an isolated pair of neutral B and Lu atoms, lowest electronic state found, relative to the separate atoms by scalar-relativistic CCSD(T) (remark: not checked against measurements) => E_int at R = 1.1 Å 24.21 eV, E_int at R = 1.2 Å 15.15 eV, E_int at R = 1.3 Å 9.658 eV, E_int at R = 1.4 Å 6.157 eV, E_int at R = 1.5 Å 3.820 eV, E_int at R = 1.6 Å 2.244 eV
pristine ruthenium (0001) substrate, C atom (bonded to 3 H and S) of intact adsorbed MeSH, adsorption density 0.99 nm⁻² by r2SCAN ΔSCF on r2SCAN+rVV10 geometries (remark: its lab check passed, but had no case like this; at best metastable, as a reacted form is lower) => binding energy E_b of the carbon 1s level with respect to the Fermi energy after calibration to one experimental line 284.97 eV
a-SiO2 with a surface OH coverage of 4.1 per nm², reaction O-[C4H12NSi]* + CoCp2 → O-Co(C5H5)* + [C4H12NSi]C5H5 (CoCp2 = bis(cyclopentadienyl)cobalt) at a full inhibitor layer of bis(dimethylamino)dimethylsilane (bound by SiMe2(NMe2)2 + H* → SiC4H12N* + C2H7N; 2.1 per nm²), 1.45 nm² supercell, gas pressure 10 Pa by transition-state theory on r2SCAN+rVV10 (remark: not checked against measurements; from a constrained structure, not a true saddle; its electronic state is in doubt; one patch of a glass that a learned potential made; the final products' energy is unknown; the slab has a lower form; with estimated vibrations) => log10 of the net rate per site in s⁻¹ at 150 °C, for this reaction in the absence of competing ones -41.8, log10 of the net rate per site in s⁻¹ at 250 °C, for this reaction in the absence of competing ones -34.0, log10 of the net rate per site in s⁻¹ at 350 °C, for this reaction in the absence of competing ones -28.6
amorphous HfO2 with 6.7 OH per nm², full inhibitor layer of butanoic acid (bound by nPrCOOH + OH* → C4H7O2* + H2O), 1.19 nm² cell, 5.0 molecules per nm² by rev-vdW-DF2//r2SCAN+rVV10 (remark: r2SCAN+rVV10 missed its lab check on layers' densities and losses; one patch of a glass that a learned potential made) => mean reaction energy, ΔE_rxn, per molecule -0.56 eV, reaction energy for re-adsorption of the most weakly bound molecule -0.13 eV
amorphous Al2O3 with 7.2 OH per nm², reaction WCl5 → WCl4* + Cl*, 1.11 nm² cell, gas at 10 Pa by transition-state theory on optB88-vdW//r2SCAN+rVV10 (remark: r2SCAN+rVV10 missed its lab check on sticking probabilities; a higher saddle may lie on the way; an unconfirmed saddle; includes a surface proton's move; one patch of a glass that a learned potential made; other bonds change too; the adsorbed molecule has a nearly broken bond; the slab has a lower form; with estimated vibrations) => lg(k/s⁻¹) for the reaction starting from the adsorbed state, 250 °C 8.2
C (Fd-3m), Mn on C's site, in its lowest form at each charge by HSE06 => elastic dipole P at charge +1, Fermi level at the valence band maximum, with P_ij = P δ_ij (positive for expansion of the host) 26.1 eV
fifth transition state in the aqueous cleavage of the Si-N bond of SiF2-NH in the ring SiF2NH(SiH2NH)2 (a cluster model of silicon nitride) by acid hydrolysis with H3O⁺, 3 further explicit waters, etchant at 1 mol/L, associative path; at this point: Si-O forms by ωB97M-V/SMD//B3LYP-D4 => Si–N(leaving group) Wiberg bond index 0.55, IAO-derived charge of the silicon center 1.93 e, q_IAO(leaving N) -0.98 e, WBI(Si–O, forming) 0.06
gas-phase dissociative electron attachment e⁻ + Mo(NtBu)Cl → Mo(NtBu) + Cl⁻ by ωB97M-V//ωB97X-D3(BJ) (remark: not checked against measurements; a ground state's spin is unsure) => thermochemical threshold at 0 K 1.42 eV
gas-phase bond cleavage in SOCl⁻ yielding SO + Cl⁻ by ωB97M-V//ωB97X-D3(BJ) (remark: not checked against measurements; a ground state's spin is unsure) => energy of dissociation at 0 K 0.60 eV
BaGe3Ir (I4mm), after r2SCAN structural relaxation by PBEsol + Boltzmann transport with a constant relaxation time (remark: the same calculation in r2SCAN missed its lab check on Hall coefficients for a constant mean free path; the mean Hall coefficient's sign depends on the scattering that is assumed) => ordinary Hall coefficient R_0 at 295 K in a weak field parallel to a (negative for electron-like carriers) 1.88 ×10⁻¹⁰ m³/C, ordinary Hall coefficient R_0 in the low-field limit (T = 295 K, H ∥ c, negative for electrons) 5.89 ×10⁻¹⁰ m³/C, directional mean of the ordinary Hall coefficient for ω_cτ ≪ 1 at 295 K (R_H < 0 for electrons) 3.21 ×10⁻¹⁰ m³/C
elemental rhodium (Fm-3m), exchange of a solute Ag atom with a neighboring Rh vacancy, jump distance 2.69 Å, fractional displacement (0, 0.5, 0.5) by LAK + a wind-force scattering model (remark: the same calculation in r2SCAN missed its lab check; the calculated sign isn't robust; its sign is often wrong in transition metals) => K (= Z*_w·ρ, j ∥ jump direction, negative along the electron flow) 1 μΩ-cm
amorphous Si3N4 film surface with NH2 and NH site densities of 4.3 and 4.3 nm⁻², respectively, pivalic acid adsorbed, 1.16 nm² supercell, gas pressure 10 Pa by transition-state theory on ωB97M-V//r2SCAN+rVV10 (remark: not checked against measurements; one patch of a glass that a learned potential made; the slab has a lower form) => log10 of the equilibrium fractional coverage by the intact molecule at 250 °C, ignoring reactions -4.3
gas-phase dissociative ionization e⁻ + FeCpEt(CO) → FeCp(CO) + C2H5⁺ + 2 e⁻ by ωB97M-V//ωB97X-D3(BJ) (remark: not checked against measurements; a ground state's spin is unsure) => thermochemical threshold at 0 K 9.69 eV
the gas-phase ion-pair formation e⁻ + Si3H8 → Si2H5⁺ + SiH3⁻ + e⁻ by ωB97M-V//ωB97X-D3(BJ) (remark: not checked against measurements) => thermochemical threshold at 0 K 9.29 eV
iridium (Fm-3m), S_i, in 1 bar H2S + 1 bar H2, provided no compound precipitates by RPBE on rescaled r2SCAN geometries (remark: not checked against measurements; the small cell strains the interstitial, raising its energy) => log₁₀ c_eq (dissolved S atoms per host atom, T = 100 °C) -71.8, log₁₀ c_eq (dissolved S atoms per host atom, T = 400 °C) -41.2, log₁₀ c_eq (dissolved S atoms per host atom, T = 800 °C) -26.9
formation of PH2Br and GaBr(OH)2(H2O) from Br2 and Ga(OH)2(PH2)(H2O) in aqueous solution, pure water as a continuum only, non-dissociated solutes at 1 mol/L by ωB97M-V/C-PCM//B3LYP-D4 (remark: checked against only a few measurements) => Gibbs free energy of reaction at 25 °C -205.3 kJ/mol
gas-phase DI process e⁻ + CHF=CF → 2e⁻ + C2F2⁺ + H, parent molecule: 1,2-difluorovinyl radical by B2GP-PLYP-D3(BJ)//ωB97X-D3(BJ) (remark: not checked against measurements) => thermochemical threshold at 0 K 13.63 eV
the aqueous cleavage of the Si-O bond of Si(OH)F2-OSiH3 (a cluster model of SiO2) by acid hydrolysis with H3O⁺, 3 further explicit waters, etchant at 1 mol/L, associative path by ωB97M-V/SMD//B3LYP-D4 (remark: this method missed its lab check; probably too high, as the hydronium must stay beside the bond) => Gibbs free energy of TS4 (Si–O cleavage and H transfer) relative to the separated reactants at 25 °C 70.6 kJ/mol, product-complex free energy at 25 °C, referenced to the free reactants 52.9 kJ/mol
surface reaction WOF4(ads) + H(ads) → WOF3(ads) + HF(ads) on W(110) by RPBE//rev-vdW-DF2 (remark: the saddle is only one stage's, and another may be higher; a lower path, on which other bonds change too, may exist; DFT didn't follow the whole path) => activation energy relative to the separately adsorbed reactants 2.21 eV
gas-phase dissociative ionization e⁻ + SiMe(SiH3) → Si(SiH3)⁺ + CH3 + 2 e⁻ by PBE0-D3(BJ)//ωB97X-D3(BJ) (remark: not checked against measurements) => thermochemical threshold at 0 K 10.74 eV
vanadium-substituted W site in free-standing monolayer 2H-WTe2 by dielectric-dependent range-separated hybrid r2SCAN (remark: such values missed their lab check) => charge-state transition level (0/-1) referenced to the VBM 0.76 eV, charge-state transition level (0/-1) under the CBM 1.14 eV, position of the 0/-1 defect transition level relative to E_vac -4.44 eV
aqueous-phase scission of the hafnium–oxygen bond in Hf(OH)3-OHf(OH)3 (a molecular model for HfO2) by the F⁻ ion, with 3 extra explicit water molecules and 1 M etchant, route where the new group first attaches to the metal by LC-ωPBE-D3(BJ)/SMD//B3LYP-D4 (remark: this method missed its lab check; the change with temperature is unreliable; the metal has fewer neighbors than in many solids, so may react far more easily than its film; the metal may hold too few waters; ωB97M-V's barriers on metals are below measured ones; forms with a further bridge, which can be much lower, were left out) => lg(k/s⁻¹) per bond from Eyring theory at 80 °C and c(etchant) = 1 mol/L 5.0
antipolar orthorhombic (Pbca) ZrO2 with Er on 12.5% of the cation sites and compensating vacancies on 3.12% of the O sites, stress-free, one quasi-random Zr28Er4O62 cell by HSE06 on r2SCAN+rVV10 geometries (remark: not checked against measurements; a more distorted form of the stress-free polar phase is lower) => total energy difference with respect to the polar Pca2_1 polymorph -12.0 meV per formula unit
P42/nmc tetragonal ZrO2, Er on 6.25% of cation sites, compensating O vacancies on 1.56% of O sites, lattice-matched to the polar phase's (111) plane under 0% biaxial strain, own minimum-energy orientation, cation disorder from a single Zr30Er2O63 SQS by LDA (remark: not checked against measurements) => ε_∞ (mean) 5.50
the gas-phase dissociative electron attachment e⁻ + n-C6H14 → nPr⁻ + nPr, parent molecule: hexane by ωB97M-V//ωB97X-D3(BJ) (remark: not checked against measurements) => thermochemical threshold at 0 K 3.80 eV
Co(cyclo[CCHCHCHCH]) adsorbed on Co/Si-terminated CoSi2(110) by rev-vdW-DF2 => shortest adsorbate-to-substrate Co–Si bond distance 2.35 Å, shortest bond from adsorbate Co to surface Co 2.58 Å, shortest adsorbate-to-substrate C–Si bond distance 1.87 Å, longest Co–C bond in the adsorbed species 2.24 Å, longest C-C bond length in the adsorbate 1.50 Å
otherwise H-covered Si(001)-2×1, strained by +1.5% in its plane, reaction Cl* + H* → HCl(g) (recombinative desorption) at neighbouring atoms of two dimers in one row (Si-Cl and Si-H), 2.44 nm² cell by RPBE//r2SCAN+rVV10 (remark: r2SCAN+rVV10 missed its lab check on barriers; a lower path may exist) => activation energy E_a 2.70 eV, E_a,rev (from adsorbed products) -0.13 eV, overall barrier height, largest energy difference between any state and a later, higher one, counting desorption 2.83 eV
wurtzite-structure BeO with 4.17% of its cation sites occupied by Mg, fully relaxed, single Be46Mg2O48 SQS by r²SCAN (remark: not checked against measurements) => static relative permittivity ε_r normal to c at constant strain 6.88, static dielectric tensor component ε_33 at fixed strain 7.71, optical dielectric constant normal to the c-axis 2.94, ion-clamped dielectric constant parallel to c 2.99
the gas-phase dissociation ZnEtF⁺ → ZnF + C2H5⁺ by ωB97M-V//ωB97X-D3(BJ) (remark: not checked against measurements) => energy of dissociation at 0 K 1.21 eV
AlN(0001), with NH2 on three in four of the top Al atoms and NH3 on the rest, band of the antisymmetric N-H stretch of weakly hydrogen-bonded NH2 bonded to Al (6 modes per cell), 1.0 nm² cell by rev-vdW-DF2 (remark: the slab has an unscreened polarization field) => mean harmonic wavenumber weighted by IR intensity 3472 cm^-1
BH2* on Mo(321) by rev-vdW-DF2 => shortest adsorbate-to-substrate B–Mo bond distance 2.28 Å, shortest adsorbate-to-substrate H–Mo bond distance 1.93 Å, longest B–H bond in the adsorbed species 1.30 Å
gaseous Pb(OH)3, name: trihydroxolead by ωB97M-V//ωB97X-D3(BJ) => proportion of O 2p character in the vertically ionised molecular orbital 52 %, proportion of Pb 6s character in the vertically ionised molecular orbital 28 %, proportion of Pb 6p character in the vertically ionised molecular orbital 14 %, RMS radius of the orbital vacated by vertical ionization 2.0 Å